DFT results

Ti₄Cu (I4/mmm) / SevenNet-l3i5 (machine-learned potential) / GH: 20.00 GPa / E_VRH: 56.73 GPa / elastic stiffness constant C11: 137.9 GPa / elastic stiffness constant C12: 97.78 GPa / elastic stiffness constant C13: 111.8 GPa / elastic stiffness constant C33: 124.0 GPa
MgHf₃N₄ (Pm3̄m) / PET-OMAD-S (machine-learned potential) / GH: 179.8 GPa / E_VRH: 424.1 GPa / elastic stiffness constant C11: 515.5 GPa / elastic stiffness constant C12: 72.77 GPa / elastic stiffness constant C44: 156.4 GPa / VRH Poisson's ratio: 0.179
Ir₃WO₈ (Immm) / MACE-MPA-0 (machine-learned potential) / GH: 80.38 GPa / E_VRH: 218.4 GPa / highest Γ-point phonon frequency of the simulation cell: 659.5 cm-1 / VRH Poisson's ratio: 0.359 / polycrystalline longitudinal sound velocity: 5.815 km/s / transverse acoustic velocity vT in polycrystalline form: 2.730 km/s
YScCuNi (F-43m) / SevenNet-l3i5 (machine-learned potential) / GH: 21.94 GPa / E_VRH: 61.09 GPa / elastic stiffness constant C11: 143.0 GPa / elastic stiffness constant C12: 70.46 GPa / elastic stiffness constant C44: 15.47 GPa / VRH Poisson's ratio: 0.392
tetragonal palladous oxide (P4₂/mmc) / DFT-PBEsol / GH: 35.81 GPa / E_VRH: 100.9 GPa / elastic stiffness constant C11: 238.8 GPa / elastic stiffness constant C12: 109.9 GPa / elastic stiffness constant C13: 172.3 GPa / elastic stiffness constant C33: 347.3 GPa
Cd₂HgSSe₂ (Cmc2₁) / DFT-PBEsol / GH: 15.25 GPa / E_VRH: 41.82 GPa / VRH Poisson's ratio: 0.372 / polycrystalline longitudinal sound velocity: 3.450 km/s / transverse acoustic velocity vT in polycrystalline form: 1.559 km/s
Sn4SSe2Te (R3m) / PET-MAD-S 1.6 (machine-learned potential) / GH: 15.64 GPa / E_VRH: 39.70 GPa / elastic stiffness constant C11: 69.92 GPa / elastic stiffness constant C12: 22.45 GPa / elastic stiffness constant C13: 23.13 GPa / elastic stiffness constant C33: 23.98 GPa
Ti₃MoRu₄ (Pmmm) / PET-MAD-S 1.6 (machine-learned potential) / GH: 81.60 GPa / E_VRH: 211.4 GPa / VRH Poisson's ratio: 0.295 / polycrystalline longitudinal sound velocity: 5.555 km/s / transverse acoustic velocity vT in polycrystalline form: 2.994 km/s / elastic Debye temperature θD: 406.4 K
Rb₂Ag₂HfS₄ (C222) / PET-OMat-S (machine-learned potential) / GH: 7.69 GPa / E_VRH: 20.60 GPa / VRH Poisson's ratio: 0.339 / polycrystalline longitudinal sound velocity: 2.654 km/s / transverse acoustic velocity vT in polycrystalline form: 1.310 km/s / elastic Debye temperature θD: 143.3 K
TaWMo₃ (I4mm) / EAM (force field) / GH: 114.4 GPa / E_VRH: 299.9 GPa / elastic stiffness constant C11: 414.6 GPa / elastic stiffness constant C12: 188.8 GPa / elastic stiffness constant C13: 188.5 GPa / elastic stiffness constant C33: 416.5 GPa
SrAu4P2 (R-3m) / PET-OMat-S (machine-learned potential) / GH: 14.36 GPa / E_VRH: 40.56 GPa / elastic stiffness constant C11: 115.2 GPa / elastic stiffness constant C12: 86.42 GPa / elastic stiffness constant C13: 52.20 GPa / elastic stiffness constant C33: 97.87 GPa
zirconium silicon sulfide (P4/nmm) / DFT-PBEsol / GH: 91.34 GPa / E_VRH: 224.7 GPa / elastic stiffness constant C11: 260.3 GPa / elastic stiffness constant C12: 90.63 GPa / elastic stiffness constant C13: 83.00 GPa / elastic stiffness constant C33: 219.0 GPa
TiMoPtAl (Pmmm) / SevenNet-0 (machine-learned potential) / GH: 47.86 GPa / E_VRH: 132.9 GPa / VRH Poisson's ratio: 0.388 / polycrystalline longitudinal sound velocity: 5.116 km/s / transverse acoustic velocity vT in polycrystalline form: 2.185 km/s / elastic Debye temperature θD: 297.1 K
Hg₂Zn₂TeS₃ (Cm) / DFT-PBEsol / GH: 21.04 GPa / E_VRH: 56.50 GPa / VRH Poisson's ratio: 0.343 / polycrystalline longitudinal sound velocity: 3.677 km/s / transverse acoustic velocity vT in polycrystalline form: 1.798 km/s / elastic Debye temperature θD: 208.1 K
TiMnAlGa (I4/mmm) / DFT-r2SCAN (remark: doubtful) / GH: 71.90 GPa / E_VRH: 175.9 GPa / highest Γ-point phonon frequency of the simulation cell: 313.3 cm-1 / energy of mixing ΔE_mix (reference states: TiMnAl₂ and TiMnGa₂, both in space group P4/mmm): -3.118 meV atom⁻¹ / VRH Poisson's ratio: 0.223 / polycrystalline longitudinal sound velocity: 6.016 km/s
Sr₂Sc₂InGa (Imma) / PET-MAD-S 1.6 (machine-learned potential) / GH: 21.98 GPa / E_VRH: 56.06 GPa / highest Γ-point phonon frequency of the simulation cell: 251.3 cm-1 / energy of mixing ΔE_mix (reference states: SrScIn and SrScGa, both in space group P4/nmm): 15.05 meV atom⁻¹ / VRH Poisson's ratio: 0.275 / polycrystalline longitudinal sound velocity: 4.152 km/s